Computed values

Calculations on titanium triselenide (space group P2$_{1}$/m, No. 11) with Boltzmann transport at a constant relaxation time (r²SCAN's bands fitted to HSE06's, with spin-orbit coupling) yield a power factor S²σ at optimal electron doping at 600 K for a relaxation time of 10 fs of 80.2 μW/(cm K²), a doping-optimised n-type power factor along the most favourable axis at 600 K for a 10 fs scattering time of 213.0 μW/(cm K²), a maximum p-type power factor at 600 K (τ = 10 fs) of 15.9 μW/(cm K²), a p-type PF_max (best axis, 600 K, τ = 10 fs) of 43.4 μW/(cm K²), a S (undoped, T = 600 K) of -192 μV/K and a conductivity mass for n-type doping of 10²¹ cm⁻³ at 600 K of 0.44 m_e.
Calculations on delafossite RhCuO$_{2}$ with Boltzmann transport at a constant relaxation time (r²SCAN's bands fitted to HSE06's, with spin-orbit coupling) yield a power factor S²σ at optimal electron doping at 600 K for a relaxation time of 10 fs of 56.7 μW/(cm K²), a doping-optimised n-type power factor along the most favourable axis at 600 K for a 10 fs scattering time of 56.8 μW/(cm K²), a maximum p-type power factor at 600 K (τ = 10 fs) of 54.2 μW/(cm K²), a p-type PF_max (best axis, 600 K, τ = 10 fs) of 74.6 μW/(cm K²), a conductivity mass for n-type doping of 10²¹ cm⁻³ at 600 K of 0.67 m_e and a S (n-type, 10²¹ cm⁻³, 600 K, constant τ) of -115 μV/K.
With Boltzmann transport at a constant relaxation time (r²SCAN's bands fitted to HSE06's, with spin-orbit coupling), we obtain for Co$_{5}$Ta$_{2}$Ti$_{3}$Li$_{3}$Ge$_{5}$ (space group C2, No. 5) a power factor S²σ at optimal electron doping at 600 K for a relaxation time of 10 fs of 21.5 μW/(cm K²), a doping-optimised n-type power factor along the most favourable axis at 600 K for a 10 fs scattering time of 39.3 μW/(cm K²), a maximum p-type power factor at 600 K (τ = 10 fs) of 42.2 μW/(cm K²), a p-type PF_max (best axis, 600 K, τ = 10 fs) of 63.3 μW/(cm K²), a conductivity mass for n-type doping of 10²¹ cm⁻³ at 600 K of 2.92 m_e and a S (n-type, 10²¹ cm⁻³, 600 K, constant τ) of -148 μV/K.
Calculations on sperrylite (platinum diarsenide) with Boltzmann transport at a constant relaxation time (r²SCAN's bands fitted to HSE06's, with spin-orbit coupling) yield a power factor S²σ at optimal electron doping at 600 K for a relaxation time of 10 fs of 23.8 μW/(cm K²), a doping-optimised n-type power factor along the most favourable axis at 600 K for a 10 fs scattering time of 23.8 μW/(cm K²), a maximum p-type power factor at 600 K (τ = 10 fs) of 75.6 μW/(cm K²), a p-type PF_max (best axis, 600 K, τ = 10 fs) of 75.6 μW/(cm K²), a conductivity mass for n-type doping of 10²¹ cm⁻³ at 600 K of 0.43 m_e and a S (n-type, 10²¹ cm⁻³, 600 K, constant τ) of -74 μV/K.
Calculations on yttrium antimonide (space group P$\bar{6}$m2, No. 187) with Boltzmann transport at a constant relaxation time (r²SCAN's bands fitted to HSE06's, with spin-orbit coupling) yield a power factor S²σ at optimal electron doping at 600 K for a relaxation time of 10 fs of 45.4 μW/(cm K²), a doping-optimised n-type power factor along the most favourable axis at 600 K for a 10 fs scattering time of 65.8 μW/(cm K²), a S (undoped, T = 600 K) of 26 μV/K, a transport effective mass of electrons for n = 10²⁰ cm⁻³ at 600 K of 0.23 m_e, a Seebeck coefficient at 600 K and an electron concentration of 10²⁰ cm⁻³ in the constant relaxation time approximation of -61 μV/K and a p-type conductivity mass at 600 K and a doping level of 10²⁰ cm⁻³ of 0.11 m_e.
With Boltzmann transport at a constant relaxation time (r²SCAN's bands fitted to HSE06's, with spin-orbit coupling), we obtain for TlNaO$_{2}$ (space group R$\bar{3}$m, No. 166) (temperature: 600, bands: hse06, doping: 21) a power factor S²σ at optimal electron doping at 600 K for a relaxation time of 10 fs of 5.9 μW/(cm K²), a doping-optimised n-type power factor along the most favourable axis at 600 K for a 10 fs scattering time of 6.3 μW/(cm K²), a ratio of the maximum n-type power factor along the best axis to the worst-axis power factor at the same carrier concentration and 600 K of 1.2, a thermopower at 600 K for hole doping of 10²¹ cm⁻³ within the constant scattering time approximation of 269 μV/K, a conductivity mass for p-type doping of 10²¹ cm⁻³ at 600 K of 3.15 m_e and a p-type Fermi surface complexity factor N$_{v}$*K* (10²¹ cm⁻³, 600 K) of 4.5.